At the DD-RSH-CAM level, Si at an interstitial site in α-niobium dioxide (remark: this charge state isn't settled) shows a Si–O nearest-neighbour bond length for charge +4 of 1.67 angstrom.